Calculated properties

Task: estimate the HSE06 result for Ag on the Pb site (AgPb) in PZT 50/50 (Pb<sub>2</sub>ZrTiO<sub>6</sub>) in R3m (site 3a, first coordination shell 9 × O, average site–O distance 2.77 Å) (remark: less sure for a partly filled d or f shell; a charge may not be stable; the host's gap is unsure).
Answer: (+1/-1) level relative to the valence band maximum 0.64 eV, (+1/-1) level's depth below the conduction band minimum 3.28 eV, (-1/-2) level relative to the valence band maximum 3.31 eV and (-1/-2) level's depth below the conduction band minimum 0.61 eV

Q: What does DD-r²SCAN give for Sb on the In site (SbIn) in zinc-blende indium phosphide in F-43m (ground-state configuration in each charge state)?
A: The (+2/+1) level relative to the valence band maximum is 0.83 eV, the pressure coefficient of the energy separation from the VBM up to the (+2/+1) level is 16 meV/GPa and the d[E<sub>C</sub> − ε(+2/+1)]/dP is 71 meV/GPa.

Task: estimate the r²SCAN result for Co on the La site (CoLa) in hexagonal lanthana in P-3m1 (spin-polarized, total moment 4 μB at charge state 0 and 3 μB at charge state -1) (remark: this method missed its lab check).
Answer: (0/-1) level relative to the valence band maximum 1.78 eV and (0/-1) level's depth below the conduction band minimum 2.45 eV

Task: estimate the r²SCAN result for Ni on the Al site (NiAl) in corundum (aluminum oxide) (spin-polarized, total moment 2 μB at charge state -1 and 1 μB at charge state -2) (remark: this method missed its lab check).
Answer: (-1/-2) level relative to the valence band maximum 6.40 eV and (-1/-2) level's depth below the conduction band minimum 0.75 eV

Task: estimate the G0W0@r²SCAN + r²SCAN+rVV10 relaxation energies result for W at an interstitial site (W<sub>i</sub>) in antimonselite (antimony triselenide) (remark: a lower state may be missing; spin-orbit coupling matters here, and is left out; less sure for a partly filled d or f shell; a charge may not be stable; an unsure finite-size correction; not converged with the cell's size; not checked against measurements).
Answer: (+6/+5) level relative to the valence band maximum 0.28 eV

Experiment gives ZnSe (F-43m) a defect level above the valence band of 0.5 eV (single crystal, for Ag, acceptor, Ag-implanted, depth from TSC peak temperature, TSC and photoluminescence) and a defect level above the valence band of 430 meV (for Ag, acceptor).
Q: What does DD-r²SCAN give for Ag on the Zn site (AgZn) in zinc-blende ZnSe (spin-polarized, total moment 1 μB at charge state 0 and 0 μB at charge state -1)?
A: The (0/-1) level relative to the valence band maximum is 0.54 eV and the (0/-1) level's depth below the conduction band minimum is 2.27 eV.

Q: What does DD-r²SCAN give for the Ge-Ca pair (GeY–CaY) in C-type yttria (ground-state configuration in each charge state) (remark: its two charges lie on unlike sites or axes; not checked against measurements)?
A: The (+1/0) level relative to the valence band maximum is 1.73 eV, the pressure coefficient of the energy separation from the VBM up to the (+1/0) level is -9 meV/GPa and the d[E<sub>C</sub> − ε(+1/0)]/dP is 39 meV/GPa.

Task: estimate the dielectric-dependent range-separated hybrid r²SCAN result for Pt_S in free-standing monolayer 1T-SnS<sub>2</sub> (remark: a charge is only barely stable; such values missed their lab check).
Answer: (0/-1) level relative to the valence band maximum 3.49 eV, (0/-1) level's depth below the conduction band minimum 0.10 eV and absolute (0/-1) transition level (vacuum level = 0) -4.54 eV

Task: estimate the HSE06 result for the Ta_Mo defect in freestanding single-layer 2H-MoS<sub>2</sub> at −2% biaxial strain (remark: such values missed their lab check).
Answer: (0/-1) level relative to the valence band maximum 0.62 eV, (0/-1) level's depth below the conduction band minimum 1.88 eV and absolute (0/-1) transition level (vacuum level = 0) -5.67 eV

Q: What does DD-r²SCAN give for the Na-Na pair (NaZn–NaZn) in zincite (zinc oxide) (ground-state configuration in each charge state) (remark: the pair may not be bound; not checked against measurements)?
A: The (-1/-2) level relative to the valence band maximum is 1.58 eV, the pressure coefficient of the energy separation from the VBM up to the (-1/-2) level is -11 meV/GPa and the d[E<sub>C</sub> − ε(-1/-2)]/dP is 26 meV/GPa.

Q: What does HSE06 give for vanadium on the Ti site in rhombohedral BTO in R3m (remark: less sure for a partly filled d or f shell; a charge may not be stable; the carriers may be the host's own; the host's gap is unsure; this method missed its lab check)?
A: The (-2/-3) level relative to the valence band maximum is 3.46 eV and the (-2/-3) level's depth below the conduction band minimum is 0.69 eV.

Task: estimate the DD-RSH-CAM result for C on the Se site (CSe) in Zn<sub>4</sub>SeS<sub>3</sub> in P-43m (ordered alloy).
Answer: (+3/+2) level relative to the valence band maximum 0.74 eV, (+3/+2) level's depth below the conduction band minimum 2.97 eV, (+2/0) level relative to the valence band maximum 0.82 eV, (+2/0) level's depth below the conduction band minimum 2.88 eV, (0/-1) level relative to the valence band maximum 1.36 eV and (0/-1) level's depth below the conduction band minimum 2.35 eV